PBE0 gives SnSi5 (P3m1) (-0.5% biaxial strain in the (0001) plane) a calculated band gap of 1.42 eV.

PBEsol gives hexagonal KZnSb (P6₃mc) a ΔEf of -0.27 eV per atom.

MS2 gives HfTiNb2C2N2 (P3m1) a density of states within about 0.2 eV of the Fermi energy of 0.222 states/eV per atom.

PBE predicts that orthorhombic InGa₃Sb₄ (Pmm2) has an atomic volume of 31.4 Å3/atom.